Crystal	System	Theory	Remark	Ea (from the adsorbed state) [eV]	ΔE‡ relative to separated reactants [eV]	Ea,rev (from adsorbed products) [eV]	Overall barrier Eb (biggest climb from any state to a downstream state, up to and including desorption) [eV]
OH-terminated α-cristobalite SiO2(101) with 4.9 OH nm⁻² as single silanols	reaction O-BF2* + H2O → O-BF(OH)* + HF (co-reactant's ligand exchange; following O-H* + BF3 → O-BF2* + HF; the grafted B is bonded to one O of the surface), cell area 1.63 nm²	HSE06-D3(BJ)//r2SCAN+rVV10 with a CCSD(T) cluster correction	r2SCAN+rVV10 missed its lab check on barriers	0.89	0.03	0.41	0.89